| Crystal | Space group | Method | Lowest optical phonon at the zone centre (negative if imaginary) [cm⁻¹] |
|---|---|---|---|
| LiY2Zn8In intermetallic | Pmmm, no. 47 | PET-MAD-S 1.6 (machine-learned potential) | 36.80 |
| 2H-TaS2 | P63/mmc | PBE+D3(BJ) | 20.35 |